Crystal, Symmetry, Case, Functional, Remark, Result
InGaZnO4 (amorphous), -, O vacancy holding two H (charge 0), r²SCAN, not checked against measurements; a learned potential made the glass; with the core hole its sign may differ; some sites aren't minima in HSE06; some sites include a lasting rearrangement of the glass, "ΔBE(O 1s) (initial state, with defect minus without for the same atoms, mean over O at r ≤ 4 Å from the defect, 15-site average) 0.00 eV; lowest of 15 per-site averages of the initial-state O 1s XPS binding energy shift for oxygen within 4 Å of the defect, with respect to the same atoms in its absence -0.12 eV; O 1s core-level shift ΔEB in the initial-state approximation, averaged over all O within 4 Å of the defect and referenced to those atoms without the defect (highest value among 15 sites) 0.08 eV; 1σ of the initial-state O 1s ΔBE across 15 sites (mean over O within 4 Å of the defect, vs. the same atoms without the defect) 0.06 eV"
reaction cyclo[CCCHCHCH]* → CHCHCCCH* on Co/Si-terminated CoSi2(110), -, -, harmonic transition-state theory on r2SCAN+rVV10//rev-vdW-DF2, "the same calculation in rev-vdW-DF2 missed its lab check on barriers; the surface itself rearranges; the barrier may be far too high, as the path may not begin at the reactant's lowest pose", "base-10 logarithm of the forward reaction rate constant in s⁻¹ at 200 °C -4.6; base-10 logarithm of the forward reaction rate constant in s⁻¹ at 300 °C -1.4; base-10 logarithm of the forward reaction rate constant in s⁻¹ at 400 °C 0.9; log10(k_−1/s⁻¹), reverse step, T = 300 °C 3.4"
single Mg atom adsorbed on Pd(100), -, -, transition-state theory on PBEsol, "the same calculation in r2SCAN+rVV10 missed its lab check on barriers; the prefactor is assumed, and may be tenfold off", Γex per path for adatom exchange with a surface atom at 25 °C 1.7e-07 s⁻¹; Γex per path for adatom exchange with a surface atom at 100 °C 0.0014 s⁻¹; Γex per path for adatom exchange with a surface atom at 250 °C 40 s⁻¹; Γex per path for adatom exchange with a surface atom at 400 °C 12000 s⁻¹
pristine Cu2O(111), -, "surface Cu atom (bonded to O, and to N of the adsorbate; 0.5 Å below the adsorbate-free surface's top heavy atom) beside intact adsorbed pyridine, coverage 0.81 per nm²", PBEsol ΔSCF on r2SCAN+rVV10 geometries, "its lab check passed, but had no case like this; another termination may be more stable; the surface is metastable, as it has a lower form; includes a rearrangement of the slab; its calibration, in a metal, may not carry over; less sure for a transition metal in a compound", "Cu 2p3/2 core-level binding energy (CLBE, from the surface's pre-adsorption vacuum level, aligned to one measured peak) 937.92 eV"
Mo, #229, "free-standing (111) nanofilm (thickness 1.18 nm), 13 atomic layers, with 5.8 Cl atoms/nm² adsorbed in an ordered layer on the top face", PBEsol on rescaled r2SCAN geometries, not checked against measurements, "chlorine adsorption energy ΔE_ads per adatom (referenced to ½ Cl2, negative if favorable, without zero-point correction) -2.98 eV"
amorphous ternary oxide containing indium and zinc in a mole ratio of 2 to 1, -, "Zn atom (bonded to 4 O; to 5 O without the defect; 2.44 Å from the defect) at an O vacancy (charge 0; the missing O was bonded to 1 In and 2 Zn; nearest metals Zn at 1.7 Å, In at 1.8 Å, Zn at 2.4 Å, In at 3.5 Å and In at 3.5 Å)", LAK on r2SCAN geometries, "such values missed their lab check; a learned potential made the glass; includes a lasting rearrangement of the glass; the sign means little, as η is near 1", QCC C_Q for Zn-67 24.7 MHz
amorphous SiO2 with one OH group per six Si atoms (Si36O75H6 model), -, "reaction Si-O + H2S → Si-SH + H-O of one molecule with one Si-O bond, at one 1.61 Å bond picked for a low product, with the attacked Si bonded to 4 O, and the leaving O to 2 Si at an angle of 141° to the bond, at the transition state", r2SCAN+rVV10, the glass is a bond-switching model, imaginary-mode wavenumber with the rest of the host held rigid 859 cm-1; internuclear distance r between the attacked silicon and the leaving oxygen 1.91 Å; Si–S distance (attacked atom to the molecule's S) 2.35 Å; distance between the attacking molecule's sulfur and the transferring hydrogen 1.53 Å; distance of the transferred hydrogen atom from the leaving oxygen atom 1.31 Å
wurtzite GaN, P63mc, "Al on Ga's site next to Ca on Ga's site, charge +1, spin 1, about C1 symmetry, nucleus: Al with 4 N at 1.85 to 1.91 Å, part of the defect, 4.0 Å from the atom with the most spin", r2SCAN on HSE06 geometries, -, ²⁷Al nuclear quadrupole coupling constant (NQCC) 3.13 MHz; spin density integrated over the atom's Voronoi cell -0.001 electrons
reaction AlH(dmap)* → Al(dmap)* + H* on Al/Cu-terminated θ-CuAl2(101), -, dmap: 1-dimethylamino-2-propoxide, optB88-vdW//rev-vdW-DF2, this method puts whole depositions too far uphill, ΔE of reaction with adsorbates at infinite separation 0.01 eV
(001)-oriented SrVO3/P4mm-PbZr0.5Ti0.5O3/SrVO3 heterostructure with SrO-terminated electrodes under short-circuit boundary conditions, -, "17 cation planes thick, ending in (Zr,Ti)O2, ordered alloy, cubic perovskite SrVO3 strained to fit the film, abrupt single-domain model, planes counted from the interface that the polarization points away from", r2SCAN+rVV10, not checked against measurements, "avg. cation Bader charge, cation plane no. 7 2.47 e; avg. cation Bader charge, cation plane no. 8 1.41 e; avg. cation Bader charge, cation plane no. 9 2.47 e; avg. cation Bader charge, cation plane no. 10 1.41 e; avg. cation Bader charge, cation plane no. 11 2.47 e; avg. cation Bader charge, cation plane no. 12 1.41 e"
monoclinic HfO2, -, "Si_Hf–Si_Hf pair, net spin 0 μB at charge 0 and 1 μB at charge -1", r²SCAN, one charge is never the lowest (negative U); this method missed its lab check, transition level ε(−/0) measured from the VBM 4.06 eV; transition level ε(−/0) measured down from the CBM 0.52 eV
rhombohedral AlLaO3, #167, "V_O–V_Al pair, charge -3", r²SCAN, such values missed their lab check, "initial-state O 1s BE shift vs. the perfect crystal (avg. of 4 atoms, 2.2 Å from defect center) -0.97 eV; initial-state O 1s core-level binding energy shift relative to the pristine crystal for an atom 3.0 Å from the defect center -0.95 eV; initial-state O 1s BE shift vs. the perfect crystal (avg. of 2 atoms, 3.4 Å from defect center) -0.18 eV; initial-state O 1s BE shift vs. the perfect crystal (avg. of 2 atoms, 3.5 Å from defect center) -0.11 eV"
gaseous SiCl(CH3)2(OC(CH3)(O)), -, -, ωB97X-D3(BJ), -, electric dipole moment 0.93 D
pristine (010) facet of Pnma NiSi (smallest lattice constant b), -, "surface Si atom (bonded to 4 Ni and Si, and to Hf of the adsorbate; 0.2 Å above the adsorbate-free surface's top heavy atom) beside intact adsorbed Hf(NMe2)4, coverage 0.44 per nm²", RPBE ΔSCF on r2SCAN+rVV10 geometries, "its lab check passed, but had no case like this; the thin slab distorts; the surface is metastable, as it has a lower form; partly dissociated, with a bond stretched by over 18%", BE(Si 2p3/2) relative to the Fermi edge with single-line experimental calibration 98.79 eV; Si 2p3/2 core-level shift with respect to the substrate line -0.89 eV
ordered Hf0.5Zr0.5O2, #7, "W_Hf–Ga_Hf pair, polar orthorhombic phase, Hf and Zr in alternate (001) planes, charge -1, spin 1, about C1 symmetry, nucleus: W with 7 O at 1.99 to 2.30 Å, part of the defect and with the most spin", DD-PBE0 on HSE06 geometries, "transition-metal guests' couplings missed their lab check; the orbital term is left out, and may be large; the isotropic part lacks core polarization", b(¹⁸³W) (hyperfine tensor with A∥ = a + 2b) 9.75 MHz
cobalt-containing Σ = 7 (321)[-111] symmetrical tilt boundary in face-centred cubic Ir, -, "substituting for Ir, 3.62 solute atoms per nm²", LDA, -, Co impurity moment 1.05 Bohr magnetons